Computed values

Formula  Symmetry  Theory  Remark  Result
Ga2SiS  I-42d, #122  DFT (r2SCAN)  -  ω_max(Γ) of the simulation cell 412.2 cm⁻¹
MgHfNi2  Immm, #71  PET-OMat-S (machine-learned potential)  -  ω_max(Γ) of the simulation cell 294.1 cm⁻¹
Hf2ZrSiO8  I-4, #82  DFT (r2SCAN)  -  ω_max(Γ) of the simulation cell 853.2 cm⁻¹; ΔH_mix relative to Zr3SiO8 (I-42m) and Hf3SiO8 (I-42m) -0.060 meV atom⁻¹
scheelite-type BaWO4  I41/a  DFT (PBEsol)  -  ω_max(Γ) of the simulation cell 919.4 cm⁻¹
CuAg3Ge2Se2Te4  P1, #1  DFT (r2SCAN)  -  ω_max(Γ) of the simulation cell 241.2 cm⁻¹; ΔH_mix relative to Ag2GeSeTe2 (Cmc21) and Cu2GeSeTe2 (Cmc21) 3.800 meV atom⁻¹
MnCu  P4/mmm, #123  SevenNet-l3i5 (machine-learned potential)  doubtful: it relaxed to a cell whose proportions differ from the given one's by over 8%  ω_max(Γ) of the simulation cell 241.7 cm⁻¹
Sr3PbS  Pm-3m, #221  DFT (PBEsol)  -  ω_max(Γ) of the simulation cell 282.2 cm⁻¹
AlGa2B6  R-3m, #166  DFT (PBEsol)  doubtful  ω_max(Γ) of the simulation cell 923.5 cm⁻¹
MnAl2S2Se2  P1, #1  DFT (PBEsol)  -  ω_max(Γ) of the simulation cell 419.0 cm⁻¹; largest single-site spin moment (m_max) 4.134 μ_B
Rb2Cd2F4BrCl  I4mm, #107  DFT (r2SCAN)  -  ω_max(Γ) of the simulation cell 425.7 cm⁻¹; ΔH_mix relative to RbCdF2Cl (P4mm) and RbCdF2Br (P4mm) 2.852 meV atom⁻¹
MgHgTeSe  Pmm2, #25  WC  -  ω_max(Γ) of the simulation cell 272.2 cm⁻¹
Ta2Nb2Fe  I4/mmm, #139  PET-OMat-S (machine-learned potential)  -  ω_max(Γ) of the simulation cell 240.6 cm⁻¹
Ca2MgTe2S  Immm, #71  DFT (PBEsol)  -  ω_max(Γ) of the simulation cell 267.6 cm⁻¹
InGa2AlAs3P  Cm  DFT (PBEsol)  -  ω_max(Γ) of the simulation cell 388.6 cm⁻¹; ΔH_mix relative to InGa2AlP4 (P-42m) and InGa2AlAs4 (P-42m) 4.999 meV atom⁻¹
Si7Ge  P-43m, #215  DFT (PBEsol)  -  ω_max(Γ) of the simulation cell 496.9 cm⁻¹; enthalpy of mixing ΔH_mix with respect to pure Fd-3m germanium and Fd-3m silicon 4.821 meV atom⁻¹
AlGa2PAs2  I-4m2, #119  GFN1-xTB (tight binding)  -  ω_max(Γ) of the simulation cell 352.2 cm⁻¹